CoAu4Ni2Cu (P4mm)
functional: EAM (force field)
shear modulus (Hill average): 38.53 GPa
Young's modulus (Hill average): 106.2 GPa
elastic constant C11: 210.5 GPa
elastic constant C12: 108.7 GPa
elastic constant C13: 134.6 GPa
elastic constant C33: 146.0 GPa

YBO2Se (Cmc21)
functional: MACE-MPA-0+D3(BJ) (machine-learned potential)
shear modulus (Hill average): 20.66 GPa
Young's modulus (Hill average): 54.12 GPa
Poisson's ratio (Hill average): 0.310
longitudinal speed of sound in a polycrystal: 4.516 km/s
transverse speed of sound in a polycrystal: 2.371 km/s
elastic Debye temperature: 295.6 K

BiTlLiK (R3m)
functional: DFT (r2SCAN)
shear modulus (Hill average): 8.27 GPa
Young's modulus (Hill average): 21.28 GPa
elastic constant C11: 35.91 GPa
elastic constant C12: 13.60 GPa
elastic constant C13: 10.44 GPa

BaCuSi (P63/mmc)
functional: MACE-MPA-0 (machine-learned potential)
shear modulus (Hill average): 22.57 GPa
Young's modulus (Hill average): 57.39 GPa
elastic constant C11: 76.90 GPa
elastic constant C12: 34.89 GPa
elastic constant C13: 20.83 GPa
elastic constant C33: 71.55 GPa